Simulation summary

(0001)-oriented Tc₃Co surface (R-3m) by RPBE (remark: on the first side of (0001), next to Co and Tc) -> Ea(N₂(g) dissociative adsorption, RPBE) 0.51 eV, RPBE energy barrier for N₂ dissociation from the molecularly adsorbed state 1.01 eV, N₂ dissociation TS energy (RPBE) 0.51 eV, E_ads(dissociated N₂, adjacent fragments, RPBE) -0.12 eV